According to r²SCAN+SOC, SnInCu<sub>2</sub> in Pmmn (starting from the Pmmn structure) (remark: doubtful: it includes the strain energy of another functional's geometry) has a formation energy of 0.00 eV per atom. At the PET-OMAD-S+D3(BJ) (machine-learned potential) level, Pb<sub>4</sub>Hg<sub>2</sub>SeTe<sub>5</sub> in P3m1 shows a formation energy of -0.04 eV per atom.